DFT results

crystal; space group; functional; remark; result
SbSnTi2Zr2; I4mm; PBEsol; -; "C33 214.8 GPa; C44 58.55 GPa; Poisson's ratio (Voigt–Reuss–Hill average) 0.302; longitudinal sound speed in the polycrystalline material 5.257 km s⁻¹; transverse elastic wave velocity in the polycrystal 2.798 km s⁻¹; Debye temperature derived from elastic moduli 342.2 K"
SSe3SnTa; P3m1; rVV10; -; "C33 43.09 GPa; C44 9.57 GPa; Poisson's ratio (Voigt–Reuss–Hill average) 0.270"
OPt; P42/mmc; PBEsol; -; "C33 356.3 GPa; C44 38.50 GPa; maximum phonon frequency at Γ (simulation cell) 639.3 cm⁻¹; Poisson's ratio (Voigt–Reuss–Hill average) 0.412; longitudinal sound speed in the polycrystalline material 4.415 km s⁻¹; transverse elastic wave velocity in the polycrystal 1.710 km s⁻¹"
GeInMg2Sr; I4mm; PBEsol; -; "C33 90.19 GPa; C44 37.77 GPa; isotropically averaged Drude plasma energy 4.152 eV; ħω_p,ab 4.660 eV; c-axis Drude plasma frequency 2.878 eV; ρ0λ averaged over transport directions 22.87 10⁻¹⁶ Ω m²"
B4MoV; P6/mmm; PBEsol; -; "C33 460.5 GPa; C44 188.5 GPa; isotropically averaged Drude plasma energy 6.736 eV; ħω_p,ab 6.422 eV; c-axis Drude plasma frequency 7.324 eV; ρ0λ averaged over transport directions 6.628 10⁻¹⁶ Ω m²"
FeTi5; P4/mmm; HSE06; -; "C33 203.4 GPa; C44 90.70 GPa; Poisson's ratio (Voigt–Reuss–Hill average) 0.267; longitudinal sound speed in the polycrystalline material 6.790 km s⁻¹; transverse elastic wave velocity in the polycrystal 3.826 km s⁻¹; Debye temperature derived from elastic moduli 506.4 K"
Cr7Mo; I4/mmm; PBEsol; -; "C33 511.1 GPa; C44 102.3 GPa; Poisson's ratio (Voigt–Reuss–Hill average) 0.302; longitudinal sound speed in the polycrystalline material 7.405 km s⁻¹; transverse elastic wave velocity in the polycrystal 3.943 km s⁻¹; Debye temperature derived from elastic moduli 577.4 K"
CaSiSeO6; P312; HSE06; -; "C33 174.2 GPa; C44 54.33 GPa; Poisson's ratio (Voigt–Reuss–Hill average) 0.260; longitudinal sound speed in the polycrystalline material 7.776 km s⁻¹; transverse elastic wave velocity in the polycrystal 4.426 km s⁻¹; Debye temperature derived from elastic moduli 659.6 K"
F8Na6Sr; R-3; PBEsol; -; "C33 59.29 GPa; C44 16.16 GPa; Poisson's ratio (Voigt–Reuss–Hill average) 0.373; longitudinal sound speed in the polycrystalline material 4.485 km s⁻¹; transverse elastic wave velocity in the polycrystal 2.017 km s⁻¹; Debye temperature derived from elastic moduli 281.0 K"
CaCu2Ge2Y; P-3m1; r2SCAN; doubtful: it relaxed to a cell whose proportions differ from the given one's by over 8%; "C33 72.73 GPa; C44 45.42 GPa; Poisson's ratio (Voigt–Reuss–Hill average) 0.276; longitudinal sound speed in the polycrystalline material 4.789 km s⁻¹; transverse elastic wave velocity in the polycrystal 2.664 km s⁻¹; Debye temperature derived from elastic moduli 325.6 K"
GeSnSr2Zn2; P-6m2; PBEsol; -; "C33 49.72 GPa; C44 31.97 GPa; Poisson's ratio (Voigt–Reuss–Hill average) 0.216; longitudinal sound speed in the polycrystalline material 4.053 km s⁻¹; transverse elastic wave velocity in the polycrystal 2.438 km s⁻¹; Debye temperature derived from elastic moduli 272.6 K"
Ag3Au2; R-3m; PBEsol; -; "C33 207.9 GPa; C44 27.46 GPa; Poisson's ratio (Voigt–Reuss–Hill average) 0.390; longitudinal sound speed in the polycrystalline material 3.630 km s⁻¹; transverse elastic wave velocity in the polycrystal 1.540 km s⁻¹; Debye temperature derived from elastic moduli 202.6 K"
MgHgSi2As4; I-4; PBEsol; -; "C33 81.20 GPa; C44 40.24 GPa; Poisson's ratio (Voigt–Reuss–Hill average) 0.303; longitudinal sound speed in the polycrystalline material 4.513 km s⁻¹; transverse elastic wave velocity in the polycrystal 2.399 km s⁻¹; Debye temperature derived from elastic moduli 278.6 K"
GaAlTe3; R32; r2SCAN; -; "C33 96.81 GPa; C44 12.52 GPa; Poisson's ratio (Voigt–Reuss–Hill average) 0.349; longitudinal sound speed in the polycrystalline material 3.717 km s⁻¹; transverse elastic wave velocity in the polycrystal 1.788 km s⁻¹; Debye temperature derived from elastic moduli 198.3 K"
ilmenite-type CuO3V; R-3; PBEsol; -; "C33 220.4 GPa; C44 21.55 GPa; Poisson's ratio (Voigt–Reuss–Hill average) 0.391; longitudinal sound speed in the polycrystalline material 6.441 km s⁻¹; transverse elastic wave velocity in the polycrystal 2.726 km s⁻¹; Debye temperature derived from elastic moduli 429.7 K"
As2CuNiSr2; P-6m2; PBEsol; -; "C33 98.43 GPa; C44 37.06 GPa; isotropically averaged Drude plasma energy 3.305 eV; ħω_p,ab 4.028 eV; ρ0λ averaged over transport directions 24.89 10⁻¹⁶ Ω m²; in-plane ρ0 × λ (⊥ c) 17.34 10⁻¹⁶ Ω m²"
Ta2W5; R-3m; PBEsol; -; "C33 430.0 GPa; C44 137.5 GPa; Poisson's ratio (Voigt–Reuss–Hill average) 0.309; longitudinal sound speed in the polycrystalline material 4.940 km s⁻¹; transverse elastic wave velocity in the polycrystal 2.597 km s⁻¹; Debye temperature derived from elastic moduli 342.2 K"
ordered Ta1.5Nb0.5Re; P4/mmm; HSE06; -; "C33 391.9 GPa; C44 130.2 GPa; Poisson's ratio (Voigt–Reuss–Hill average) 0.286; longitudinal sound speed in the polycrystalline material 5.062 km s⁻¹; transverse elastic wave velocity in the polycrystal 2.771 km s⁻¹; Debye temperature derived from elastic moduli 359.9 K"
BaLaZr2O6; P4/mmm; PBEsol; -; "C33 332.1 GPa; C44 31.70 GPa; Poisson's ratio (Voigt–Reuss–Hill average) 0.356; longitudinal sound speed in the polycrystalline material 6.086 km s⁻¹; transverse elastic wave velocity in the polycrystal 2.880 km s⁻¹; Debye temperature derived from elastic moduli 397.4 K"
ZrTi4VN6; P3m1; PBEsol; -; "C33 507.8 GPa; C44 223.1 GPa; Poisson's ratio (Voigt–Reuss–Hill average) 0.240; longitudinal sound speed in the polycrystalline material 9.508 km s⁻¹; transverse elastic wave velocity in the polycrystal 5.558 km s⁻¹; Debye temperature derived from elastic moduli 864.9 K"
AlB8Sc3; P6/mmm; r2SCAN; -; "C33 405.9 GPa; C44 146.3 GPa; maximum phonon frequency at Γ (simulation cell) 851.3 cm⁻¹; mixing energy relative to ScB2 and AlB2 in the P6/mmm structure -11.94 meV per atom; Poisson's ratio (Voigt–Reuss–Hill average) 0.145; longitudinal sound speed in the polycrystalline material 11.18 km s⁻¹"
ReSSe; P3m1; rVV10; -; "C33 61.89 GPa; C44 13.55 GPa; Poisson's ratio (Voigt–Reuss–Hill average) 0.316"
BaCdOSe; P63mc; PBEsol; -; "C33 59.03 GPa; C44 22.59 GPa; Poisson's ratio (Voigt–Reuss–Hill average) 0.321; longitudinal sound speed in the polycrystalline material 3.684 km s⁻¹; transverse elastic wave velocity in the polycrystal 1.892 km s⁻¹; Debye temperature derived from elastic moduli 216.7 K"
Cu3GaSc2; R-3m; PBEsol; -; "C33 200.8 GPa; C44 49.67 GPa; Poisson's ratio (Voigt–Reuss–Hill average) 0.286; longitudinal sound speed in the polycrystalline material 5.459 km s⁻¹; transverse elastic wave velocity in the polycrystal 2.987 km s⁻¹; Debye temperature derived from elastic moduli 402.4 K"
Ge2MgYZn; P3m1; HSE06; -; "C33 97.27 GPa; C44 27.55 GPa; Poisson's ratio (Voigt–Reuss–Hill average) 0.307; longitudinal sound speed in the polycrystalline material 4.599 km s⁻¹; transverse elastic wave velocity in the polycrystal 2.428 km s⁻¹; Debye temperature derived from elastic moduli 289.7 K"
BaHfO8V2; P-3m1; LDA; -; "C33 114.2 GPa; C44 25.15 GPa; Poisson's ratio (Voigt–Reuss–Hill average) 0.339; longitudinal sound speed in the polycrystalline material 4.971 km s⁻¹; transverse elastic wave velocity in the polycrystal 2.453 km s⁻¹; Debye temperature derived from elastic moduli 326.2 K"
AsLaPt; I41md; HSE06; -; "C33 217.7 GPa; C44 37.03 GPa; Poisson's ratio (Voigt–Reuss–Hill average) 0.330; longitudinal sound speed in the polycrystalline material 4.168 km s⁻¹; transverse elastic wave velocity in the polycrystal 2.102 km s⁻¹; Debye temperature derived from elastic moduli 248.3 K"
AlF6Li2Na; R-3; PBEsol; -; "C33 125.4 GPa; C44 30.73 GPa; Poisson's ratio (Voigt–Reuss–Hill average) 0.258; longitudinal sound speed in the polycrystalline material 6.169 km s⁻¹; transverse elastic wave velocity in the polycrystal 3.524 km s⁻¹; Debye temperature derived from elastic moduli 531.6 K"
NiScZn4; P-6m2; PBEsol; -; "C33 227.2 GPa; C44 58.95 GPa; isotropically averaged Drude plasma energy 4.177 eV; ħω_p,ab 3.699 eV; c-axis Drude plasma frequency 4.997 eV; ρ0λ averaged over transport directions 13.62 10⁻¹⁶ Ω m²"
IrMg4PtSi2; P-6m2; PBEsol; -; "C33 161.9 GPa; C44 66.28 GPa; Poisson's ratio (Voigt–Reuss–Hill average) 0.235; longitudinal sound speed in the polycrystalline material 5.544 km s⁻¹; transverse elastic wave velocity in the polycrystal 3.261 km s⁻¹; Debye temperature derived from elastic moduli 421.8 K"
KLi2As; R3m; PBEsol; -; "C33 41.76 GPa; C44 2.69 GPa; Poisson's ratio (Voigt–Reuss–Hill average) 0.267"
CaNiAgSi2; I-4m2; PBEsol; -; "C33 181.0 GPa; C44 55.81 GPa; Poisson's ratio (Voigt–Reuss–Hill average) 0.299; longitudinal sound speed in the polycrystalline material 5.693 km s⁻¹; transverse elastic wave velocity in the polycrystal 3.048 km s⁻¹; Debye temperature derived from elastic moduli 396.6 K"